Simulation summary

Ba$_{3}$PbO$_{4}$ (barium lead oxide) [No. 31]; r²SCAN; theoretical density: 6.85 g/cm³; energy above the lowest-energy combination of other phases: 18 meV per atom; atomization energy per atom: 4.95 eV per atom
YMg$_{3}$Ni intermetallic [No. 63]; r2SCAN+rVV10; theoretical density: 3.37 g/cm³; energy above the lowest-energy combination of other phases: 1 meV per atom; atomization energy per atom: 3.11 eV per atom; DOS at E$_{F}$: 0.44 per eV per atom
Mg$_{5}$Ag$_{3}$ intermetallic [No. 229]; r²SCAN; theoretical density: 4.91 g/cm³; energy above the lowest-energy combination of other phases: 33 meV per atom; atomization energy per atom: 2.28 eV per atom; DOS at E$_{F}$: 0.27 per eV per atom
Pb$_{5}$Bi$_{3}$ intermetallic [No. 38]; r2SCAN+rVV10; theoretical density: 10.93 g/cm³; energy above the lowest-energy combination of other phases: 26 meV per atom; atomization energy per atom: 2.87 eV per atom; DOS at E$_{F}$: 0.48 per eV per atom
Sc$_{3}$SnB (scandium tin boride) [No. 221]; GGA-PBEsol; theoretical density: 4.50 g/cm³; energy above the lowest-energy combination of other phases: 26 meV per atom; DOS at E$_{F}$: 0.29 per eV per atom
Sb3AsTe6 [P21/m]; r2SCAN+rVV10; theoretical density: 5.96 g/cm³; energy above the lowest-energy combination of other phases: 42 meV per atom; atomization energy per atom: 2.70 eV per atom
MoBe$_{3}$Cd$_{4}$Sn$_{8}$P$_{16}$ [No. 82]; r²SCAN; theoretical density: 4.55 g/cm³; energy above the lowest-energy combination of other phases: 100 meV per atom; atomization energy per atom: 3.33 eV per atom
La$_{31}$V intermetallic [No. 123]; r²SCAN; theoretical density: 6.10 g/cm³; atomization energy per atom: 3.93 eV per atom; DOS at E$_{F}$: 1.19 per eV per atom
Fe5Co4 [I4/mmm]; r²SCAN; theoretical density: 8.29 g/cm³; energy above the lowest-energy combination of other phases: 6 meV per atom; atomization energy per atom: 4.89 eV per atom; DOS at E$_{F}$: 0.33 per eV per atom
AgNb$_{4}$S$_{8}$ (silver niobium sulfide) [No. 160]; r2SCAN+rVV10; theoretical density: 4.93 g/cm³; energy above the lowest-energy combination of other phases: 8 meV per atom; atomization energy per atom: 5.36 eV per atom; DOS at E$_{F}$: 0.43 per eV per atom
ThPtGa$_{3}$ intermetallic [No. 107]; r²SCAN; theoretical density: 10.90 g/cm³; energy above the lowest-energy combination of other phases: -45 meV per atom; atomization energy per atom: 4.88 eV per atom; DOS at E$_{F}$: 0.23 per eV per atom
BaMg2Ge2 [I4/mmm]; r2SCAN+rVV10; theoretical density: 4.50 g/cm³; energy above the lowest-energy combination of other phases: -14 meV per atom; atomization energy per atom: 3.37 eV per atom; DOS at E$_{F}$: 0.18 per eV per atom
Sr$_{11}$CaV$_{24}$O$_{72}$ (strontium calcium vanadium oxide) [No. 6]; r²SCAN; theoretical density: 4.19 g/cm³; energy above the lowest-energy combination of other phases: 2 meV per atom; atomization energy per atom: 5.95 eV per atom
HfTe2 [P-3m1]; vdW-DF3-opt2; theoretical density: 8.11 g/cm³; energy above the lowest-energy combination of other phases: -89 meV per atom; DOS at E$_{F}$: 0.29 per eV per atom
indium oxide [No. 62]; r²SCAN; theoretical density: 7.78 g/cm³; energy above the lowest-energy combination of other phases: 223 meV per atom; atomization energy per atom: 4.29 eV per atom [expt.: In2O3 (Ia-3): cohesive energy 4.49 eV per atom; In2O3 (phase not stated): density 7.179 g/cm³ (cubic)]
Ba$_{2}$Sr$_{6}$Ag intermetallic [No. 225]; r2SCAN+rVV10; theoretical density: 3.10 g/cm³; energy above the lowest-energy combination of other phases: 27 meV per atom; atomization energy per atom: 2.19 eV per atom; DOS at E$_{F}$: 1.08 per eV per atom
Mg$_{5}$Hf$_{3}$ intermetallic [No. 187]; r²SCAN; theoretical density: 6.09 g/cm³; energy above the lowest-energy combination of other phases: 26 meV per atom; atomization energy per atom: 3.46 eV per atom; DOS at E$_{F}$: 0.47 per eV per atom
Ba2SnSb3 [Pm]; r2SCAN+rVV10; theoretical density: 5.97 g/cm³; energy above the lowest-energy combination of other phases: 68 meV per atom; atomization energy per atom: 3.53 eV per atom; DOS at E$_{F}$: 0.40 per eV per atom
Y$_{2}$Zn$_{16}$In intermetallic [No. 160]; r²SCAN; theoretical density: 7.36 g/cm³; energy above the lowest-energy combination of other phases: 11 meV per atom; atomization energy per atom: 2.07 eV per atom; DOS at E$_{F}$: 0.18 per eV per atom
Ba$_{3}$OsN$_{3}$ (barium osmium nitride) [No. 176]; r²SCAN; theoretical density: 6.58 g/cm³; energy above the lowest-energy combination of other phases: -104 meV per atom; atomization energy per atom: 4.79 eV per atom
Zn$_{3}$WO$_{6}$ (zinc tungsten oxide) [No. 146]; r²SCAN; theoretical density: 7.36 g/cm³; energy above the lowest-energy combination of other phases: 58 meV per atom; atomization energy per atom: 4.82 eV per atom
LiAg$_{3}$ intermetallic [No. 139]; r²SCAN; theoretical density: 8.28 g/cm³; energy above the lowest-energy combination of other phases: -3 meV per atom; atomization energy per atom: 2.66 eV per atom; DOS at E$_{F}$: 0.27 per eV per atom
Mg$_{3}$Pd$_{3}$Zn$_{2}$ intermetallic [No. 160]; r2SCAN+rVV10; theoretical density: 7.13 g/cm³; energy above the lowest-energy combination of other phases: 48 meV per atom; atomization energy per atom: 3.30 eV per atom; DOS at E$_{F}$: 0.32 per eV per atom
LiMg$_{2}$IO$_{6}$ [No. 146]; r²SCAN; theoretical density: 4.34 g/cm³; energy above the lowest-energy combination of other phases: -44 meV per atom; atomization energy per atom: 4.12 eV per atom